Simulation summary

Formula & Space group & System & Method & Result \\
\hline
MgSn₂Cd₂S₅ & Imm2 & +0.8% biaxial strain in the (010) plane & GGA-PBEsol & density of states within about 0.2 eV of the Fermi level 0.135 states/eV per atom; energy relative to the unstrained cell 1.121 meV/atom; mean in-plane stress, positive in tension 1.205 GPa \\
Co₃NiCu₃Ag & P6̄m2 & - & LDA (VWN) & density of states within about 0.2 eV of the Fermi level 0.872 states/eV per atom; spin polarisation near the Fermi level -62.02 %; largest spin moment on one atom 1.576 μB \\
beta-tin germanium & - & - & r²SCAN & density of states within about 0.2 eV of the Fermi level 0.362 states/eV per atom; mean Fermi velocity 14.42 10⁵ m/s \\
Re₂S₃Se & R3m & - & r²SCAN & density of states within about 0.2 eV of the Fermi level 0.789 states/eV per atom \\